4H-SiC, Li_Si defect, polytype 4H, cubic (k) Si lattice site, charge state q = -3
functional: PBEsol
Li–C distance to the 3 nearest C neighbors: 2.02 angstrom
harmonic lithium–carbon stretch constant for the 3 closest carbon atoms: 3.4 eV/Å²
d(Li–C) for the 4th nearest C atom: 2.05 angstrom
bond-stretching force constant k between Li and its 4th closest C atom: 3.0 eV/Å²